Simulation summary

At the rev-vdW-DF2 level, the reaction Mo(N(CH3)2)4* → Mo(N(CH3)2)3* + N(CH3)2* on Mo(321) precovered with 5.4 CH3 per nm² (A = 1.67 nm²) (remark: the layer rearranges into a higher form than its reference, and a lower one may exist; the search may have missed a lower arrangement of the layer) shows a Mo-N distance in the transition state (breaking bond) of 2.69 Å, a magnitude of the transition state's imaginary frequency (rigid slab) of 143 cm-1, a net Bader charge on the adsorbate in the transition state of -0.82 e and a zero-point correction to the forward barrier of -0.02 eV.